Simulation summary

r2SCAN run on V2TiHfO8 (space group P2, no. 3) finished: DOS near E_F (about ±0.4 eV) = 0.255 states/eV per atom, spin polarization near the Fermi level = 99.93 %, largest local magnetic moment (spin contribution) = 1.089 Bohr magnetons
LDA run on AlB5P6 (space group Amm2, no. 38) finished: DOS near E_F (about ±0.4 eV) = 0.065 states/eV per atom
r2SCAN+rVV10 run on Pb8C7Ge (space group P3m1, no. 156) finished: DOS near E_F (about ±0.4 eV) = 0.208 states/eV per atom
PBEsol run on TaMoCN (space group P3m1) finished: DOS near E_F (about ±0.4 eV) = 0.305 states/eV per atom
RPBE run on MoSi2C3 (space group P3m1, no. 156) (remark: doubtful: the average over energy may be far from the value at the Fermi level itself, and can even change the other way) finished: DOS near E_F (about ±0.4 eV) = 0.342 states/eV per atom
AM05 run on B2NAs (space group Pm) finished: DOS near E_F (about ±0.4 eV) = 0.123 states/eV per atom
AM05 run on L10 CoPt (space group P4/mmm), no spin finished: DOS near E_F (about ±0.4 eV) = 2.072 states/eV per atom
PBE+rVV10L run on CrSr3N3 (space group P63/m, no. 176), +3% [1-100] uniaxial strain finished: DOS near E_F (about ±0.4 eV) = 0.259 states/eV per atom